DFT results

According to r2SCAN-L, Sr3MgN (space group R-3m) has a mean density of states in a window of roughly ±0.4 eV centred on EF of 0.814 states/eV per atom. At the GGA-PBEsol level, MnRe3Au4Ga8 (space group Fmm2) shows a mean density of states in a window of roughly ±0.4 eV centred on EF of 0.517 states/eV per atom, a spin polarization near EF of -12.95 %, a largest on-site spin moment of 3.094 Bohr magnetons and a formation energy referenced to the Pmma phases of MnAuGa2 and ReAuGa2 of -4.342 meV atom⁻¹. At the GGA-PBEsol level, a neutral Ti vacancy defect (VTi) (site 3 of 3) in ordered Zr1.5Ti1.5TaSi4 (space group Pm) (32-atom cell) shows a mean density of states in a window of roughly ±0.4 eV centred on EF of 0.434 states/eV per atom. At the optB88-vdW level, substitutional Au on the Rh site (AuRh) (4-fold site) in La2Rh3PtP4 (space group C222) (1 in 9) shows a mean density of states in a window of roughly ±0.4 eV centred on EF of 0.428 states/eV per atom. According to optB88-vdW, substitutional Si on the P site (SiP) (site 2 of 3) in In6N2P3Sb (space group Pm) (1 in 6) has a mean density of states in a window of roughly ±0.4 eV centred on EF of 0.199 states/eV per atom. At the GGA-PBEsol level, substitutional Sn on the Ti site (SnTi) in AlB2-type titanium diboride (1 in 8) shows a mean density of states in a window of roughly ±0.4 eV centred on EF of 0.180 states/eV per atom. According to HSE, La6NSe3S2 (space group C2/m) has a mean density of states in a window of roughly ±0.4 eV centred on EF of 0.325 states/eV per atom. According to BLYP, Y5Co2Pt (space group Fmmm) has a mean density of states in a window of roughly ±0.4 eV centred on EF of 0.934 states/eV per atom. At the LDA level, CaLaSe2 (space group P4/mmm) shows a mean density of states in a window of roughly ±0.4 eV centred on EF of 0.284 states/eV per atom. According to TASK, KZn4Bi3 (space group R-3m) has a mean density of states in a window of roughly ±0.4 eV centred on EF of 0.108 states/eV per atom. At the HSE level, neutral interstitial C (C_{i}) in SrMoNiP2 (space group I-4m2) (25-atom cell) shows a mean density of states in a window of roughly ±0.4 eV centred on EF of 0.309 states/eV per atom. At the GGA-PBEsol level, a neutral Pt vacancy defect (VPt) (7-fold site) in La3Rh2Pt7 (space group C2/m) (36-atom cell) shows a mean density of states in a window of roughly ±0.4 eV centred on EF of 0.769 states/eV per atom.